Relaxed structures from a DFT study of Ga on As's site near the interface of Al2O3 on cation-terminated In0.5Ga0.5As(001)

They can include metastable forms and reference structures, such as a clean host or a free molecule. Learned potentials proposed many of the starting structures, and made any amorphous part.

A periodic cell (Al58As47Ga29H2In28O98, charge -1, net moment 1 μB), relaxed in r2SCAN:
262
Lattice="11.849 0 0 0 11.7451 0 0.4268 0.5867 31.418" pbc="T T T"
In 6.538 5.652 0.029
In 0.469 0.116 0.079
Ga 9.097 3.147 0.107
O 7.906 10.626 0.127
Ga 2.684 3.332 0.24
In 11.434 6.631 0.278
In 6.154 0.082 0.465
Ga 2.927 9.184 0.869
Ga 8.991 9.3 0.861
As 4.399 4.758 1.513
As 7.663 1.83 1.674
As 10.265 4.733 1.653
As 7.533 7.512 1.739
As 1.694 1.686 1.809
As 1.559 7.486 1.833
As 10.56 10.797 1.903
As 4.44 10.648 2.01
In 0.062 3.231 3.113
In 5.936 3.295 3.103
Ga 3.123 6.099 3.192
Ga 8.888 6.117 3.227
Ga 9.04 0.386 3.264
In 6.03 9.011 3.32
In 0.099 9.132 3.334
Ga 3.005 0.364 3.387
As 1.693 4.66 4.623
As 4.449 1.806 4.701
As 10.331 1.886 4.719
As 7.56 4.67 4.671
As 4.354 7.612 4.731
As 10.305 7.596 4.678
As 7.629 10.6 4.679
As 1.7 10.566 4.805
Ga 3.036 3.224 6.138
In 0.119 6.157 6.122
Ga 8.977 9.109 6.145
In 11.879 0.323 6.172
In 6.041 0.38 6.242
Ga 8.899 3.251 6.221
In 6.006 6.148 6.161
Ga 3.045 9.09 6.24
As 1.685 1.757 7.632
As 4.392 4.679 7.618
As 10.371 4.713 7.6
As 1.684 7.6 7.648
As 7.609 7.636 7.623
As 4.431 10.558 7.628
As 10.325 10.552 7.65
Ga 7.729 1.72 7.651
Ga 3.046 0.257 9.083
In 5.969 3.154 9.057
In 11.912 3.208 9.101
Ga 3.052 6.133 9.102
Ga 9.002 6.152 9.059
In 6.022 9.104 9.112
In 11.912 9.067 9.094
Ga 8.948 0.299 9.156
As 7.636 4.651 10.51
As 4.397 1.719 10.581
As 10.401 1.699 10.63
As 1.675 4.688 10.566
As 4.443 7.57 10.565
As 10.346 7.576 10.588
As 1.667 10.537 10.555
As 7.651 10.501 10.616
In 6.068 0.286 12.017
Ga 3.035 3.22 12.004
Ga 9.019 3.218 12
In 6.07 6.115 12.043
Ga 3.023 9.031 11.963
In 11.978 0.244 12.108
In 11.952 6.133 12.085
Ga 8.966 9.006 12.056
As 4.411 10.495 13.36
As 1.689 1.81 13.518
As 7.645 1.808 13.486
As 4.43 4.65 13.482
As 10.327 10.47 13.508
As 10.371 4.634 13.557
As 7.664 7.545 13.593
As 1.681 7.64 13.553
Ga 3.105 12.004 14.76
Ga 9.001 0.284 14.883
Ga 3.069 6.117 14.926
In 6.001 9.119 14.886
In 5.986 3.187 14.998
In 11.942 3.206 15.109
Ga 9.031 6.046 15.077
In 11.82 8.985 15.069
As 1.623 10.699 16.212
As 4.518 1.472 16.341
As 7.47 10.755 16.3
As 4.508 7.558 16.384
As 10.375 1.573 16.501
As 7.653 4.529 16.539
As 1.782 4.71 16.485
As 10.39 7.431 16.69
Ga 2.913 9.053 17.409
Ga 8.772 9.114 17.495
Ga 3.083 2.914 17.622
In 6.432 6.444 17.79
In 0.439 0.485 18.016
Ga 8.89 2.82 18.002
O 1.542 8.002 18.157
In 6.1 0.396 18.271
In 0.501 6.19 18.293
O 7.395 8.163 18.393
O 1.636 2.127 18.585
O 7.866 1.495 18.928
O 4.35 3.338 18.943
H 9.662 3.697 19.025
O 2.83 10.027 19.092
O 8.766 10.172 19.121
O 3.39 6.03 19.511
O 4.352 0.707 19.603
Al 1.372 8.991 19.587
O 5.744 10.252 19.674
O 0.751 4.633 19.763
Al 4.6 4.847 19.782
O 6.092 5.838 19.791
Al 7.24 9.304 19.754
O 11.522 9.345 19.833
O 11.686 11.77 19.956
Al 1.177 2.964 20.066
Al 10.214 10.651 20.122
Al 4.062 10.793 20.142
O 11.818 6.971 20.476
Al 4.4 2.254 20.57
Al 8.041 1.483 20.743
O 11.494 2.51 20.819
O 6.302 2.214 20.896
Al 3.127 6.823 20.994
O 2.29 8.329 20.951
O 9.604 0.502 21.112
O 2.625 2.938 21.087
Al 0.491 5.523 21.247
O 7.226 8.22 21.194
Al 11.035 8.351 21.337
O 4.781 4.035 21.372
Al 6.228 6.724 21.356
O 9.621 9.555 21.414
O 8.596 3.107 21.499
Al 11.456 0.851 21.626
O 3.223 10.627 21.802
Al 10.325 3.293 21.94
Al 6.737 3.7 21.905
O 7.373 11.933 21.915
O 2.156 5.67 21.992
O 4.581 6.941 21.984
O 4.334 1.212 22.172
O 10.99 4.917 22.23
O 1.279 0.93 22.385
Al 3.101 4.086 22.433
O 6.958 5.449 22.356
O 9.923 7.401 22.469
Al 8.524 8.564 22.493
O 0.366 9.061 22.523
Al 2.184 9.258 22.469
Al 6.015 1.098 22.604
Al 9.01 11.5 22.801
Al 2.905 12.117 22.816
O 10.893 11.45 23.027
O 11.041 2.329 23.251
O 6.55 2.706 23.355
Al 10.308 6.036 23.485
O 1.635 3.753 23.604
O 2.908 8.108 23.634
O 4.189 4.758 23.695
O 8.576 9.973 23.667
Al 1.07 2.065 23.79
Al 3.832 6.566 23.801
O 7.631 7.695 23.828
Al 11.833 10.233 23.818
O 8.865 1.175 23.943
Al 7.301 5.996 24.043
O 1.817 10.34 24.07
O 8.978 5.183 24.236
O 6.199 0.465 24.37
O 2.826 1.294 24.356
O 11.78 6.366 24.438
Al 7.359 1.783 24.597
Al 1.209 5.111 24.727
O 5.307 6.818 24.73
Al 10.339 1.683 24.898
Al 8.196 8.946 25.094
Al 2.425 8.986 25.098
O 12.118 1.449 25.231
Al 5.065 4.656 25.242
O 6.825 4.793 25.247
O 2.655 5.947 25.247
O 11.043 9.56 25.235
O 6.374 9.549 25.383
O 9.495 7.569 25.554
Al 8.561 4.147 25.712
Al 11.425 7.773 25.706
O 10.263 3.363 25.781
Al 6.101 11.23 25.849
Al 3.719 1.466 25.883
Al 5.417 8.165 25.893
O 4.655 3.029 25.96
O 7.855 2.525 26.06
O 1.266 8.318 26.212
O 3.749 8.76 26.218
O 9.77 0.501 26.267
O 1.059 4.304 26.307
O 4.594 11.803 26.531
O 8.607 9.707 26.689
Al 10.304 10.511 26.697
Al 0.764 1.049 26.841
O 4.554 5.365 26.9
Al 2.643 5.109 27.02
O 2.418 1.493 27.119
Al 11.442 3.667 27.093
O 11.161 6.567 27.052
Al 9.396 6.657 27.059
O 6.59 7.476 27.077
O 12.12 11.175 27.062
O 6.969 12.055 27.199
O 8.742 5.048 27.254
Al 8.481 1.283 27.367
Al 2.619 8.098 27.601
Al 4.881 3.664 27.735
O 11.565 2.067 27.863
O 1.935 6.455 27.98
Al 7.64 8.846 28.032
Al 5.618 6.337 28.13
O 3.129 3.812 28.202
O 10.833 9.456 28.206
O 4.182 7.56 28.409
O 6.056 9.716 28.423
Al 5.437 12.098 28.357
O 4.935 2.088 28.459
O 8.8 2.671 28.529
O 6.284 4.619 28.472
Al 12.126 6.209 28.456
O 8.876 7.474 28.465
Al 12.227 10.413 28.621
Al 8.028 4.226 28.726
O 11.767 4.496 28.686
O 1.975 9.524 28.689
Al 3.101 1.956 28.759
O 9.26 12.056 28.814
O 3.728 11.9 29.14
Al 10.592 1.403 29.236
Al 5.205 8.571 29.43
Al 9.999 8.486 29.462
O 8.441 9.515 29.512
O 6.206 7.125 29.738
O 11.444 7.196 29.677
O 11.77 11.767 29.721
Al 3.036 10.477 29.768
Al 8.098 11.175 29.793
O 6.535 12.028 29.831
O 1.728 2.131 29.901
Al 0.653 3.539 30.027
O 8.34 4.76 30.431
O 10.903 2.68 30.564
O 4.192 9.384 30.585
H 4.133 3.265 30.67
O 1.511 4.664 31.051
O 10.468 8.838 31.174
O 2.148 10.784 31.249

A periodic cell (Al58As47Ga29H2In28O98, charge +2), relaxed in HSE06:
262
Lattice="11.849 0 0 0 11.7451 0 0.4268 0.5867 31.418" pbc="T T T"
In 0.509 0.128 0.031
In 6.528 5.639 0.006
Ga 9.119 3.16 0.06
O 7.889 10.622 0.099
Ga 2.681 3.295 0.184
In 11.454 6.646 0.248
In 6.169 0.085 0.435
Ga 2.952 9.19 0.833
Ga 8.989 9.311 0.802
As 4.431 4.716 1.523
As 7.68 1.835 1.645
As 10.297 4.743 1.631
As 7.546 7.521 1.736
As 1.751 1.667 1.825
As 1.579 7.494 1.819
As 10.567 10.814 1.87
As 4.476 10.648 2.003
In 0.118 3.261 3.042
In 6 3.289 3.078
Ga 3.163 6.101 3.146
Ga 9.07 0.44 3.209
Ga 8.934 6.134 3.185
In 6.043 9.012 3.302
In 0.119 9.158 3.275
Ga 3.074 0.348 3.404
As 1.734 4.662 4.594
As 10.34 7.62 4.643
As 10.389 1.913 4.675
As 7.592 4.693 4.654
As 4.378 7.612 4.722
As 7.679 10.641 4.686
As 4.541 1.831 4.756
As 1.713 10.565 4.792
In 0.172 6.19 6.047
In 11.926 0.364 6.122
Ga 3.039 3.224 6.128
Ga 9.075 3.402 6.14
In 6.038 6.164 6.128
Ga 8.98 9.078 6.111
In 5.961 0.184 6.241
Ga 3.04 9.069 6.203
Ga 7.91 1.783 7.532
As 1.692 1.766 7.624
As 4.397 4.709 7.578
As 10.455 4.796 7.596
As 1.673 7.614 7.635
As 7.606 7.645 7.608
As 10.322 10.581 7.577
As 4.386 10.504 7.693
Ga 9.009 6.182 9.029
Ga 2.998 0.258 9.089
In 11.926 3.22 9.07
Ga 3.017 6.135 9.122
In 5.984 9.02 9.124
In 11.897 9.06 9.112
In 5.78 3.299 9.249
Ga 9.011 11.739 9.301
As 10.292 1.723 10.512
As 7.651 4.645 10.475
As 4.358 1.665 10.619
As 1.645 4.681 10.572
As 4.402 7.546 10.589
As 10.331 7.576 10.587
As 1.63 10.542 10.553
As 7.542 10.426 10.679
Ga 2.989 3.223 12.039
Ga 8.968 3.199 12.032
Ga 2.985 9.025 11.995
In 6.035 0.285 12.105
In 6.024 6.089 12.066
In 11.935 6.133 12.107
Ga 8.962 8.963 12.106
In 11.903 11.966 12.083
As 4.367 10.487 13.383
As 1.601 1.807 13.489
As 7.61 1.808 13.518
As 4.401 4.629 13.499
As 10.344 4.628 13.539
As 10.293 10.473 13.511
As 7.619 7.519 13.591
As 1.646 7.64 13.564
Ga 3.041 12.007 14.772
Ga 8.975 0.28 14.92
In 5.97 9.114 14.912
In 5.947 3.187 15.049
Ga 3.043 6.117 14.953
In 11.903 3.22 15.132
Ga 9.009 6.036 15.096
In 11.801 8.995 15.098
As 1.586 10.704 16.234
As 4.485 1.455 16.343
As 7.441 10.746 16.309
As 4.492 7.549 16.392
As 10.356 1.578 16.503
As 7.625 4.534 16.545
As 1.755 4.703 16.493
As 10.381 7.424 16.683
Ga 2.902 9.054 17.424
Ga 8.758 9.102 17.508
Ga 3.068 2.904 17.652
In 6.415 6.444 17.82
In 0.413 0.499 18.041
Ga 8.859 2.805 18.027
O 1.519 8.014 18.15
In 6.087 0.379 18.314
In 0.527 6.192 18.341
O 7.371 8.166 18.388
O 1.61 2.132 18.587
O 7.842 1.48 18.932
O 4.341 3.339 18.942
H 9.637 3.713 19.016
O 2.837 10.019 19.085
O 8.764 10.161 19.11
O 3.371 6.023 19.513
O 4.35 0.708 19.593
Al 1.368 8.991 19.597
O 5.753 10.271 19.664
O 0.738 4.624 19.769
Al 4.578 4.839 19.801
O 6.067 5.834 19.789
Al 7.239 9.3 19.766
O 11.523 9.346 19.837
O 11.66 11.772 19.946
Al 1.169 2.958 20.087
Al 10.205 10.643 20.136
Al 4.057 10.796 20.151
O 11.817 6.96 20.456
Al 4.4 2.249 20.59
Al 8.031 1.475 20.763
O 11.481 2.504 20.816
O 6.296 2.21 20.898
O 2.292 8.323 20.943
Al 3.118 6.814 21.003
O 9.591 0.486 21.115
O 2.625 2.935 21.09
O 7.213 8.209 21.191
Al 0.481 5.517 21.255
Al 11.032 8.342 21.333
O 4.774 4.023 21.378
Al 6.22 6.713 21.362
O 9.607 9.525 21.393
O 8.592 3.098 21.493
Al 11.442 0.854 21.642
O 3.214 10.623 21.789
Al 10.318 3.289 21.943
Al 6.737 3.688 21.911
O 7.368 11.935 21.931
O 2.144 5.664 21.991
O 4.575 6.929 21.98
O 4.334 1.187 22.17
O 10.984 4.911 22.233
O 6.959 5.438 22.35
O 1.275 0.929 22.384
Al 3.094 4.087 22.441
O 9.926 7.39 22.462
Al 8.523 8.549 22.49
O 0.367 9.05 22.513
Al 2.183 9.252 22.463
Al 6.011 1.091 22.625
Al 9.004 11.499 22.812
Al 2.895 12.104 22.82
O 10.889 11.435 23.014
O 11.037 2.313 23.24
O 6.553 2.697 23.358
Al 10.311 6.037 23.491
O 1.634 3.752 23.607
O 2.911 8.102 23.623
O 4.185 4.763 23.693
O 8.581 9.961 23.656
Al 1.072 2.065 23.785
Al 3.835 6.566 23.801
O 7.629 7.689 23.827
Al 11.836 10.223 23.803
O 8.87 1.169 23.956
Al 7.316 5.986 24.034
O 1.823 10.334 24.049
O 8.983 5.18 24.236
O 6.203 0.47 24.388
O 2.826 1.288 24.355
O 11.786 6.366 24.435
Al 7.366 1.784 24.602
Al 1.216 5.115 24.724
O 5.302 6.811 24.74
Al 10.341 1.692 24.902
Al 8.205 8.945 25.089
Al 2.432 8.984 25.083
O 12.118 1.474 25.232
Al 5.065 4.681 25.24
O 6.829 4.794 25.241
O 11.057 9.563 25.231
O 2.663 5.945 25.25
O 6.386 9.555 25.399
O 9.503 7.571 25.541
Al 8.565 4.151 25.71
Al 11.435 7.779 25.693
O 10.265 3.369 25.785
Al 3.724 1.482 25.876
Al 5.425 8.167 25.889
Al 6.112 11.235 25.864
O 4.644 3.053 25.966
O 7.863 2.53 26.065
O 1.278 8.323 26.204
O 3.757 8.772 26.203
O 9.784 0.514 26.279
O 1.061 4.324 26.31
O 4.614 11.836 26.55
O 8.628 9.708 26.683
Al 10.319 10.518 26.686
Al 0.768 1.069 26.834
O 4.558 5.377 26.911
Al 2.646 5.122 27.013
O 11.165 6.585 27.045
Al 9.403 6.665 27.045
O 2.423 1.503 27.118
Al 11.448 3.683 27.084
O 6.596 7.487 27.087
O 12.124 11.197 27.054
O 6.981 12.064 27.217
O 8.749 5.057 27.251
Al 8.493 1.295 27.364
Al 2.63 8.113 27.582
Al 4.877 3.687 27.728
O 11.593 2.094 27.879
O 1.952 6.471 27.98
Al 7.667 8.848 28.022
Al 5.622 6.347 28.122
O 3.124 3.828 28.209
O 10.853 9.474 28.205
Al 5.438 12.146 28.343
Al 12.14 6.226 28.432
O 4.195 7.588 28.398
O 4.938 2.124 28.476
O 8.83 2.684 28.54
O 6.291 4.631 28.474
O 8.894 7.477 28.46
O 6.112 9.723 28.458
Al 0.392 10.437 28.604
Al 3.11 1.973 28.74
Al 8.032 4.234 28.708
O 11.776 4.518 28.683
O 1.987 9.548 28.68
O 9.256 12.072 28.821
O 3.74 11.926 29.14
Al 10.579 1.427 29.215
Al 10.023 8.492 29.441
Al 5.225 8.58 29.417
O 8.475 9.515 29.514
O 11.473 7.206 29.671
Al 3.055 10.493 29.742
Al 8.074 11.169 29.749
O 11.78 11.792 29.717
O 6.189 7.117 29.757
O 6.53 12.057 29.831
O 1.764 2.152 29.933
Al 0.66 3.547 29.998
O 8.332 4.766 30.436
O 10.911 2.697 30.561
O 4.208 9.401 30.573
H 4.199 3.286 30.662
O 1.505 4.637 31.08
O 10.478 8.82 31.175
O 2.179 10.801 31.241

A periodic cell (Al58As47Ga29H2In28O98, charge +1, net moment 1 μB), relaxed in HSE06:
262
Lattice="11.849 0 0 0 11.7451 0 0.4268 0.5867 31.418" pbc="T T T"
In 0.494 0.124 0.044
In 6.519 5.648 0.015
Ga 9.103 3.157 0.074
O 7.886 10.619 0.104
Ga 2.671 3.31 0.204
In 11.439 6.637 0.256
In 6.16 0.079 0.444
Ga 2.937 9.186 0.836
Ga 8.98 9.304 0.817
As 4.412 4.731 1.517
As 10.277 4.741 1.639
As 7.666 1.83 1.653
As 7.531 7.519 1.738
As 1.71 1.677 1.817
As 1.562 7.494 1.821
As 10.558 10.804 1.876
As 4.456 10.646 2.001
In 0.08 3.248 3.074
In 5.968 3.288 3.078
Ga 9.053 0.418 3.224
Ga 3.138 6.1 3.158
Ga 8.912 6.134 3.197
In 6.029 9.015 3.308
In 0.102 9.147 3.294
Ga 3.032 0.35 3.386
As 1.705 4.663 4.604
As 7.567 4.691 4.645
As 4.485 1.824 4.715
As 10.353 1.898 4.698
As 4.361 7.611 4.721
As 10.321 7.614 4.66
As 7.653 10.627 4.683
As 1.696 10.564 4.795
In 11.896 0.34 6.143
Ga 3.018 3.212 6.123
In 0.137 6.171 6.077
In 6.03 6.17 6.129
Ga 8.98 9.099 6.129
In 5.963 0.264 6.216
Ga 8.968 3.345 6.161
Ga 3.033 9.074 6.213
Ga 7.873 1.682 7.55
As 1.677 1.757 7.628
As 4.391 4.7 7.568
As 10.411 4.744 7.592
As 1.668 7.604 7.639
As 7.604 7.644 7.612
As 10.319 10.573 7.619
As 4.404 10.518 7.664
Ga 9.014 6.174 9.027
Ga 3.008 0.245 9.075
In 11.911 3.207 9.09
Ga 3.028 6.135 9.114
In 6.002 9.055 9.123
In 11.899 9.067 9.106
Ga 8.95 11.893 9.248
In 5.786 3.327 9.254
As 7.672 4.636 10.488
As 4.38 1.655 10.606
As 10.363 1.697 10.589
As 1.661 4.673 10.565
As 4.429 7.548 10.577
As 10.345 7.567 10.587
As 1.651 10.53 10.558
As 7.593 10.444 10.66
Ga 3.011 3.213 12.029
Ga 9.01 3.185 12.034
Ga 3.009 9.019 11.985
In 6.064 0.266 12.084
In 6.05 6.093 12.058
In 11.952 6.127 12.097
Ga 8.974 8.974 12.087
In 11.946 11.966 12.104
As 4.392 10.482 13.38
As 1.651 1.795 13.509
As 7.628 1.8 13.513
As 4.423 4.628 13.49
As 10.366 4.627 13.547
As 10.318 10.461 13.515
As 7.647 7.52 13.59
As 1.666 7.633 13.561
Ga 3.08 11.998 14.781
Ga 3.061 6.109 14.943
In 5.992 9.106 14.901
Ga 8.994 12.014 14.91
In 5.97 3.182 15.033
In 11.929 3.21 15.122
Ga 9.027 6.033 15.092
In 11.817 8.986 15.09
As 1.605 10.697 16.233
As 7.457 10.739 16.308
As 4.512 1.459 16.351
As 4.507 7.545 16.388
As 10.371 1.575 16.499
As 7.641 4.53 16.543
As 1.77 4.7 16.492
As 10.396 7.421 16.687
Ga 2.913 9.046 17.423
Ga 8.771 9.097 17.506
Ga 3.079 2.904 17.647
In 6.426 6.439 17.813
In 0.425 0.496 18.032
Ga 8.873 2.803 18.018
O 1.534 8.004 18.157
In 6.098 0.38 18.301
In 0.522 6.189 18.323
O 7.385 8.159 18.391
O 1.623 2.128 18.589
O 7.852 1.48 18.932
O 4.348 3.337 18.948
H 9.649 3.702 19.02
O 2.847 10.013 19.09
O 8.773 10.156 19.114
O 3.383 6.023 19.518
O 4.361 0.705 19.6
Al 1.378 8.986 19.596
O 5.759 10.265 19.666
O 0.743 4.626 19.766
Al 4.589 4.839 19.801
O 6.078 5.832 19.79
Al 7.246 9.297 19.76
O 11.534 9.346 19.841
O 11.667 11.773 19.944
Al 1.177 2.96 20.081
Al 10.214 10.642 20.132
Al 4.067 10.793 20.15
O 11.822 6.962 20.461
Al 4.407 2.249 20.586
Al 8.039 1.477 20.759
O 11.492 2.505 20.819
O 6.304 2.213 20.9
O 2.298 8.323 20.949
Al 3.125 6.814 21.003
O 9.599 0.489 21.114
O 2.629 2.936 21.091
O 7.221 8.209 21.19
Al 0.487 5.518 21.251
Al 11.04 8.343 21.334
O 4.78 4.024 21.38
Al 6.227 6.713 21.36
O 9.618 9.53 21.398
O 8.6 3.1 21.494
Al 11.45 0.851 21.634
O 3.222 10.625 21.793
Al 10.326 3.288 21.941
Al 6.745 3.69 21.911
O 7.375 11.937 21.928
O 2.149 5.664 21.992
O 4.582 6.93 21.982
O 4.341 1.194 22.172
O 10.99 4.912 22.232
O 1.28 0.929 22.383
Al 3.099 4.087 22.44
O 6.964 5.44 22.351
O 9.93 7.391 22.463
Al 8.528 8.551 22.489
O 0.372 9.05 22.518
Al 2.188 9.255 22.465
Al 6.018 1.095 22.62
Al 9.012 11.499 22.808
Al 2.902 12.11 22.817
O 10.896 11.437 23.014
O 11.042 2.318 23.244
O 6.56 2.698 23.358
Al 10.314 6.036 23.489
O 1.638 3.752 23.607
O 2.915 8.104 23.625
O 4.188 4.763 23.694
O 8.584 9.963 23.655
Al 1.073 2.065 23.785
Al 3.838 6.567 23.801
O 7.633 7.691 23.826
Al 11.839 10.225 23.806
O 8.876 1.168 23.953
Al 7.316 5.989 24.036
O 1.824 10.333 24.053
O 8.985 5.183 24.237
O 6.208 0.469 24.384
O 2.829 1.29 24.355
O 11.786 6.365 24.436
Al 7.372 1.781 24.6
Al 1.218 5.115 24.723
O 5.305 6.815 24.739
Al 10.343 1.693 24.904
Al 8.205 8.947 25.087
Al 2.432 8.982 25.084
O 12.12 1.471 25.232
Al 5.067 4.679 25.241
O 6.83 4.796 25.241
O 2.663 5.947 25.248
O 11.057 9.564 25.231
O 6.385 9.556 25.395
O 9.503 7.573 25.543
Al 8.566 4.153 25.712
Al 11.433 7.779 25.695
O 10.267 3.372 25.784
Al 3.724 1.483 25.878
Al 5.424 8.169 25.891
Al 6.112 11.237 25.862
O 4.647 3.052 25.964
O 7.866 2.53 26.06
O 1.276 8.322 26.203
O 3.756 8.772 26.204
O 9.782 0.514 26.278
O 1.062 4.323 26.308
O 4.612 11.834 26.544
O 8.625 9.711 26.68
Al 10.318 10.519 26.687
Al 0.767 1.068 26.836
O 4.557 5.378 26.907
Al 2.645 5.123 27.013
O 11.164 6.585 27.047
Al 9.401 6.667 27.048
O 2.422 1.504 27.117
Al 11.448 3.684 27.085
O 6.596 7.487 27.083
O 12.123 11.196 27.055
O 6.979 12.067 27.213
O 8.747 5.059 27.252
Al 8.491 1.296 27.366
Al 2.627 8.113 27.584
Al 4.876 3.686 27.729
O 11.585 2.091 27.873
O 1.948 6.471 27.978
Al 7.661 8.852 28.021
Al 5.621 6.348 28.123
O 3.125 3.829 28.204
O 10.849 9.475 28.205
Al 5.438 12.142 28.346
Al 12.137 6.226 28.438
O 4.191 7.584 28.395
O 6.097 9.722 28.445
O 4.935 2.121 28.47
O 8.819 2.687 28.534
O 6.288 4.632 28.471
O 8.89 7.482 28.459
Al 0.388 10.437 28.608
Al 3.105 1.974 28.745
Al 8.029 4.237 28.713
O 11.774 4.516 28.681
O 1.984 9.548 28.676
O 9.254 12.076 28.822
O 3.737 11.925 29.136
Al 10.582 1.427 29.22
Al 10.017 8.495 29.445
Al 5.218 8.581 29.416
O 8.467 9.522 29.506
O 11.468 7.208 29.671
Al 3.051 10.494 29.743
O 11.775 11.79 29.716
O 6.189 7.121 29.752
Al 8.078 11.175 29.76
O 6.529 12.053 29.83
O 1.749 2.15 29.918
Al 0.654 3.548 30.005
O 8.324 4.767 30.436
O 10.902 2.699 30.559
O 4.2 9.398 30.57
H 4.168 3.275 30.669
O 1.5 4.649 31.068
O 10.464 8.817 31.175
O 2.169 10.8 31.235
